Computed values

Compound; Space group; Case; Functional; Remark; Result
Mg2ZnSi2GeP6; Cm; -; DFT (r2SCAN); -; calculated bandgap 0.00 eV
CoCu; -; film, in (11-20) orientation,, roughly 7 Å in thickness, outermost Co sites occupied by Ni; DFT (PBEsol); -; work function Φ 4.53 eV
FeCo3Pd2; P3m1; -; DFT (PBEsol); -; "average DOS within approximately ±0.4 eV of the Fermi level 1.057 states/eV per atom; spin polarisation near the Fermi level -46.17 %; largest single-site spin moment (m_max) 2.834 μB"
Mg2ScTa; Pmm2; -; SCAN; -; average DOS within approximately ±0.4 eV of the Fermi level 0.907 states/eV per atom
Mg2Ge2AsP3; C2; -; DFT (PBE); -; calculated bandgap 1.32 eV
IrPdGe; P4/nmm; Au substituting for Pd, 1 in 8; DFT (PBE); -; ΔE_sub 0.38 eV
α-PbO2-type SnO2; Pbcn; (100) surface, 4.8 Å film; rigid-ion Morse (force field); -; γ_surf 2.62 J/m2
Al2NP; R3m; (11-20) surface plane, film thickness 5.2 Å; hybrid DFT (HSE06); -; ionisation energy 5.77 eV
Hg2TeO4; P2/c; -; rev-vdW-DF2; doubtful: the gap is so narrow that the bands may be inverted; hole eff. mass (directional harmonic avg.) 0.722 m_0
RbLaO2; R-3m; (11-20) surface plane, film thickness 3.8 Å; DFT (PBE); -; calculated bandgap 2.15 eV
orthorhombic Ba2SiO4; Pnma; N substituting for O (3-fold site), 1 in 16; DFT (PBEsol); -; "lattice constant a 7.563 Å; lattice constant b 5.775 Å; cell length c 10.22 Å; ⟨dNN⟩ at the dopant site 1.726 Å; lattice volume change on a per-atom basis 0.628 %"
zirconium germanate; C2/m; (100) surface plane, film thickness 16.9 Å; DFT (PBEsol); -; "average nearest-neighbor distance 1.854 Å; distance between the top and bottom atomic planes of the slab 15.22 Å; shortest interatomic distance 1.727 Å"